{"compound": "monoclinic (P21/c) Hf0.5Zr0.5O2 with Ce on 6.25% of the cation sites", "system": "clamped to the polar phase's (111) plane at 0% biaxial strain, in its own lowest orientation, one quasi-random Hf15Zr15Ce2O64 cell", "method": "r2SCAN", "remark": "not checked against measurements; the monoclinic phase is strongly distorted", "mean static dielectric constant at fixed strain": 29.9, "ε_r,⊥ (static, clamped), long axis ~55° and twofold axis ~55° to the film's normal, normal within its acute angle": 24.8, "mean optical dielectric constant": 4.82, "lowest principal static dielectric constant at constant strain": 17.8, "middle principal static relative permittivity at fixed strain": 26.2, "largest principal low-frequency dielectric constant, clamped (fixed strain)": 45.8}
{"compound": "(Al, F) co-doped rutile TiO2 with 1 Al replacing Ti and 1 F replacing O in 8 formula units", "system": "lowest arrangement found, (101) film clamped to the lattice of RuO2, space group P1, the ideal rutile cell's axes, single domain at 0 K and fixed strain", "method": "LDA", "remark": "the same calculation in r2SCAN+rVV10 missed its lab check; for one orientation of the dopants; undoped rutile TiO2 comes out much too soft", "orientationally averaged static dielectric constant": 86.1, "total (electronic + ionic) out-of-plane dielectric constant": 94.2, "total (electronic + ionic) dielectric constant along a": 87.0, "static dielectric constant along b": 71.9, "c-axis static dielectric constant": 99.3}
{"compound": "t-HfO2 (space group P42/nmc) with 12.5% Ce placed in adjacent cation planes in turn, the planes perpendicular to b of the polar phase", "system": "stress-free, Hf28Ce4O64 cell", "method": "LDA", "remark": "the same calculation in r2SCAN+rVV10 missed its lab check; functionals disagree widely", "mean static dielectric constant at fixed strain": 52.2, "lowest principal static dielectric constant at constant strain": 21.5, "middle principal static relative permittivity at fixed strain": 57.9, "largest principal low-frequency dielectric constant, clamped (fixed strain)": 77.0}
{"compound": "charge-compensated Er-doped tetragonal ZrO2 (P42/nmc) with Er on 6.25% of cation sites and vacancies on 1.56% of O sites", "system": "clamped to the polar phase's (111) plane at -2% biaxial strain, in its own lowest orientation, one quasi-random Zr30Er2O63 cell", "method": "LDA", "remark": "the same calculation in r2SCAN+rVV10 missed its lab check", "mean static dielectric constant at fixed strain": 35.4, "strain-clamped static relative permittivity normal to the film, c axis at about 55° to the normal": 42.5, "lowest principal static dielectric constant at constant strain": 23.1, "middle principal static relative permittivity at fixed strain": 33.1, "largest principal low-frequency dielectric constant, clamped (fixed strain)": 50.2}